{"formula": "Ca2PdTiO6", "sg": "#11", "xc": "r²SCAN, of the electrons alone, at long wavelengths", "index of refraction": 2.851, "refractive index anisotropy (Δn)": 0.217}
{"formula": "RaThTe4", "sg": "#4", "case": "gap: G0W0, wavelength: 1064, thickness: 500", "xc": "r²SCAN+rVV10 with independent particles and G0W0's gap, at long wavelengths", "independent-particle refractive index in the long-wavelength limit": 3.82, "static birefringence Δn (IPA)": 1.432}